With DFT-PBEsol, we obtain for AlIn₃O₄ (Amm2) an aggregate shear-wave velocity VS of 2.171 km/s and a θD from elastic constants of 285.2 K.
With OFR2, we obtain for WPt2 (Immm) an electronic density of states near the Fermi level (within about 0.2 eV) of 0.559 states/eV per atom and an average band velocity magnitude at EF of 5.566 10⁵ m/s.
With DFT-PBEsol, we obtain for TiMoSi₂ (Immm) a calculated VBM–CBM gap of 0.0 eV.
With DFT-PBEsol, we obtain for MgO2 (Pa-3) (+3% uniaxial strain along [001]) an E_strained − E_unstrained of 5.378 meV atom⁻¹ and a uniaxial stress (tension positive) of 5.913 GPa.
With revTPSS, we obtain for MoSi (Cmcm) an average volume per atom of 14 A^3/atom.
With DFT-PBEsol, we obtain for Sn2GePb5 (R3m) (remark: without LO-TO splitting) a highest-frequency Γ mode without LO–TO splitting of 181 cm^-1.
Calculations on ZrCoNiSi₂ (I4̄m2) with OFR2 yield a magnetization M of 0.2 μB/atom.
Calculations on Sc₂In₂S (R3̄m) with r2SCAN+SOC yield an average volume per atom of 23 A^3/atom.
With DFT (r2SCAN), we obtain for HfTi2S6 (R-3) (remark: doubtful: it includes the strain energy of another functional's geometry) a heat of formation of -1.6 eV per atom.
Calculations on Ba₂SrB₂O₆ (R3̄m) with DFT (r2SCAN) (remark: without LO-TO splitting) yield a highest-frequency Γ mode without LO–TO splitting of 1213 cm^-1.
With r2SCAN+SOC, we obtain for InAl₃AsSb₃ (R3m) (fixed GaAl₃AsSb₃ cell) (remark: doubtful: the gap is so narrow that the bands may be crossed or inverted) a calculated minimum direct band gap of 0.027 eV.
With DFT (r2SCAN), we obtain for InBN₂ (P4̄m2) (under uniaxial strain of +3% in the [001] direction) an average volume per atom of 10 A^3/atom.